First-principles data

| compound | system | method | remark | optical dielectric constant ε_opt (E ∥ a) | optical dielectric constant along the b axis | optical permittivity ε∞ along c |
|---|---|---|---|---|---|---|
| BaTiO₃ perovskite (1 Ga replacing Ti, 1 H interstitial, 8-f.u. cell) | lowest arrangement found, stress-free, space group P1, pseudocubic axes a ≤ b ≤ c | DFT (LDA) | the same calculation in PBEsol on the r2SCAN+rVV10 structure missed its lab check | 6.09 | 5.94 | 5.76 |
| perovskite-type KNbO₃ | (110) film at +2% biaxial strain, space group Cm, pseudocubic axes a ≤ b | r2SCAN+rVV10 | not checked against measurements; functionals give different space groups; one mode may be slightly unstable; from finite fields, so perhaps 2-3% low | 4.86 | 4.86 | 4.58 |
| rutile TiO₂ with 1 Ti replaced by Ce in a supercell of 16 formula units | stress-free, space group Fmm2, the ideal rutile cell's axes a ≤ b | DFT (LDA) | the same calculation in PBEsol on the r2SCAN+rVV10 structure missed its lab check; the rutile cell can't hold a distortion that may lower it; its symmetry isn't settled | 7.39 | 7.39 | 8.73 |
| Ruddlesden-Popper phase Sr₄Zr₃O₁₀ | (001) film at +2% biaxial strain, space group P21/c, the ideal Ruddlesden-Popper cell's axes a ≤ b | PBEsol on r2SCAN+rVV10 geometries | this method missed its lab check; the Ruddlesden-Popper cell can't hold tilts that may lower it | 4.45 | 4.45 | 4.41 |
| Ruddlesden-Popper Sr₄Ti₃O₁₀ with 1 Sr replaced by Ca per 2 formula units | stress-free, space group P1, the ideal Ruddlesden-Popper cell's axes a ≤ b | DFT-PBEsol | the same calculation in PBEsol on the r2SCAN+rVV10 structure missed its lab check | 5.72 | 5.72 | 5.50 |
| Zn-alloyed rock-salt MgO containing 8 Zn in place of Mg per 16 formula units | one quasi-random cell, stress-free, space group P1, pseudocubic axes a ≤ b ≤ c | DFT-PBEsol | the same calculation in PBEsol on the r2SCAN+rVV10 structure missed its lab check | 4.15 | 4.14 | 4.14 |
| Ruddlesden-Popper Sr5Ti4O13 with 4 Ca for Sr in 2 formula units | lowest arrangement found, stress-free, space group C2221, the ideal Ruddlesden-Popper cell's axes a ≤ b | DFT (LDA) | the same calculation in PBEsol on the r2SCAN+rVV10 structure missed its lab check | 5.91 | 5.91 | 5.70 |
| (Nb_Mg)_1(Li_Mg)_3 in rock-salt MgO, 16-f.u. cell | lowest arrangement found, stress-free, space group Fmm2, pseudocubic axes a ≤ b ≤ c | DFT (LDA) | the same calculation in PBEsol on the r2SCAN+rVV10 structure missed its lab check | 3.45 | 3.45 | 3.45 |